DFT results

GGA-PBE gives the delta-tungsten mononitride(11-20) surface (film 8.6 angstroms in thickness) a mean nearest-neighbour (NN) spacing of 2.136 Å, a slab thickness between the outermost nuclei of 7.035 Å and a shortest interatomic distance of 2.096 Å.
GGA-PBE predicts that the tetragonal lead tungstate(0 0 1) surface (film 6.1 angstroms in thickness) has a mean nearest-neighbour (NN) spacing of 1.917 Å, a slab thickness between the outermost nuclei of 4.788 Å and a shortest interatomic distance of 1.756 Å.